- cobaltarthurite (CoFe2(AsO4)2(OH)2·4H2O): r2SCAN+U electron DOS effective mass 26 m_0, N_c at 300 K 3.4e+21 cm⁻³, E(next same-spin CB) − E(lowest CB) 0.00 eV, energy separation to the opposite-spin conduction band minimum 0.01 eV, hole DOS mass m_dh 19 m_0, valence-band effective DOS at 300 K 2e+21 cm⁻³
- orthorhombic V3O5F (space group No. 38): r2SCAN+U electron DOS effective mass 2.1 m_0, N_c at 300 K 7.7e+19 cm⁻³, E(next same-spin CB) − E(lowest CB) 0.00 eV, energy separation to the opposite-spin conduction band minimum 1.07 eV, effective mass of holes 2.1 m_0, hole DOS mass m_dh 3.3 m_0
- KCdScCl6 (space group P-31c): r2SCAN+rVV10 electron DOS effective mass 4.8 m_0, N_c at 300 K 2.6e+20 cm⁻³, spacing of the two lowest CBs 0.00 eV, effective mass of holes 9.3 m_0, hole DOS mass m_dh 18 m_0, valence-band effective DOS at 300 K 2e+21 cm⁻³
- triclinic C16H15NO5S (space group No. 2): r2SCAN+rVV10 electron DOS effective mass 14 m_0, N_c at 300 K 1.3e+21 cm⁻³, spacing of the two lowest CBs 0.03 eV, effective mass of holes 11 m_0, hole DOS mass m_dh 9.3 m_0, valence-band effective DOS at 300 K 7.1e+20 cm⁻³
- orthorhombic magnesium zinc iron oxide Mg14ZnFeO16 (space group No. 47): r2SCAN+U electron DOS effective mass 0.39 m_0, N_c at 300 K 6.2e+18 cm⁻³, E(next same-spin CB) − E(lowest CB) 0.15 eV, hole DOS mass m_dh 18 m_0, valence-band effective DOS at 300 K 2e+21 cm⁻³, valence-band separation E_v1 − E_v2 within the VBM spin channel 0.59 eV
- K2TaBr6 (space group P21/c): r2SCAN+rVV10 electron DOS effective mass 2.7 m_0, N_c at 300 K 1.1e+20 cm⁻³, E(next same-spin CB) − E(lowest CB) 0.00 eV, energy separation to the opposite-spin conduction band minimum 0.42 eV, effective mass of holes 3.3 m_0, hole DOS mass m_dh 2.6 m_0
- Cs3Cd2F7 (space group I4/mmm): r²SCAN electron DOS effective mass 0.50 m_0, N_c at 300 K 8.8e+18 cm⁻³, spacing of the two lowest CBs 1.13 eV, effective mass of holes 2.3 m_0, hole DOS mass m_dh 9.8 m_0, valence-band effective DOS at 300 K 7.7e+20 cm⁻³
- cubic lanthanum copper antimonide La3Cu3Sb4 (space group No. 220): r²SCAN electron DOS effective mass 0.43 m_0, N_c at 300 K 7e+18 cm⁻³, spacing of the two lowest CBs 0.00 eV, effective mass of holes 0.88 m_0, hole DOS mass m_dh 3.6 m_0, valence-band effective DOS at 300 K 1.7e+20 cm⁻³
- trigonal thallium dysprosium cadmium chloride TlDyCdCl6 (space group No. 163): r2SCAN+rVV10 electron DOS effective mass 0.79 m_0, N_c at 300 K 1.8e+19 cm⁻³, spacing of the two lowest CBs 0.08 eV, effective mass of holes 1.4 m_0, hole DOS mass m_dh 2.2 m_0, valence-band effective DOS at 300 K 8.5e+19 cm⁻³
- orthorhombic yttrium scandate (YScO3) (space group No. 73): r²SCAN electron DOS effective mass 0.89 m_0, N_c at 300 K 2.1e+19 cm⁻³, spacing of the two lowest CBs 0.22 eV, effective mass of holes 3.6 m_0, hole DOS mass m_dh 7.6 m_0, valence-band effective DOS at 300 K 5.3e+20 cm⁻³
- triclinic C3H4KN3OS3 (space group No. 2): r2SCAN+rVV10 electron DOS effective mass 4.0 m_0, N_c at 300 K 2e+20 cm⁻³, spacing of the two lowest CBs 0.17 eV, effective mass of holes 6.2 m_0, hole DOS mass m_dh 4.9 m_0, valence-band effective DOS at 300 K 2.7e+20 cm⁻³
- triclinic C15H15FN2O2 (space group No. 2): r2SCAN+rVV10 electron DOS effective mass 12 m_0, N_c at 300 K 9.9e+20 cm⁻³, spacing of the two lowest CBs 0.00 eV, effective mass of holes 17 m_0, hole DOS mass m_dh 11 m_0, valence-band effective DOS at 300 K 9.2e+20 cm⁻³